crystal, symmetry, case, theory, result
CsCl-type AlPd, -, "W-for-Pd substitution, substitution level 1/16", HSE06, DOS within ~0.4 eV of E_F 0.285 states/eV per atom
Au2Nb5, "I4/mmm, no. 139", "neutral Au on the Nb site (next to 14 Nb), 35 atoms per supercell", v2-sregTM, DOS within ~0.4 eV of E_F 0.852 states/eV per atom
CuVZn6, "P4/mmm, no. 123", "neutral vanadium vacancy, 32 atoms per supercell", HSE06, DOS within ~0.4 eV of E_F 0.252 states/eV per atom; spin polarisation of the electronic states near the Fermi level 3.78 %; total magnetization of the cell 5.671 Bohr magnetons; max. atomic spin moment m_s 2.057 Bohr magnetons
CrCu7, Fm-3m, "Zn substituting for Cu (next to 2 Cr and 10 Cu), 1 in 28", PBEsol, DOS within ~0.4 eV of E_F 0.375 states/eV per atom; spin polarisation of the electronic states near the Fermi level -0.60 %; total magnetization of the cell 15.65 Bohr magnetons; max. atomic spin moment m_s 3.228 Bohr magnetons
Ir8Nb, "I4/mmm, no. 139", "neutral Nb on the Ir site (next to 11 Ir and 1 Nb), 27 atoms per supercell", rVV10, DOS within ~0.4 eV of E_F 0.908 states/eV per atom
Ca2IrGaO6, C2/m, "Ge substituting for Ga, 1 in 4", r2SCAN+rVV10, DOS within ~0.4 eV of E_F 0.305 states/eV per atom; spin polarisation of the electronic states near the Fermi level -72.40 %; total magnetization of the cell 6.995 Bohr magnetons; max. atomic spin moment m_s 0.843 Bohr magnetons
V3Au2, I4/mmm, -, HSE06, DOS within ~0.4 eV of E_F 0.543 states/eV per atom
Pt2S6V, "P-3m1, no. 164", "Fe-for-vanadium substitution, substitution level 1/4", r²SCAN, DOS within ~0.4 eV of E_F 0.304 states/eV per atom; spin polarisation of the electronic states near the Fermi level 34.95 %; total magnetization of the cell 7.108 Bohr magnetons; max. atomic spin moment m_s 3.272 Bohr magnetons
MgO4Ti2, "R3m, no. 160", "N-for-O substitution (site 4 of 4), substitution level 1/16", BEEF-vdW, DOS within ~0.4 eV of E_F 0.460 states/eV per atom
AuBa3Ca, "R-3m, no. 166", -, PBEsol, DOS within ~0.4 eV of E_F 1.225 states/eV per atom
CoMo2Rh, "Pmmm, no. 47", -, PBEsol, DOS within ~0.4 eV of E_F 0.764 states/eV per atom; Voigt–Reuss–Hill shear modulus 134.4 GPa; E_VRH 349.2 GPa; Poisson's ratio (Voigt–Reuss–Hill average) 0.299; polycrystalline longitudinal elastic wave velocity v_l 6.546 km/s; shear sound speed (polycrystalline) 3.506 km/s
LaMg2Pt2, "P2/m, no. 10", "Sn-for-Mg substitution, substitution level 1/12", PBEsol, DOS within ~0.4 eV of E_F 0.539 states/eV per atom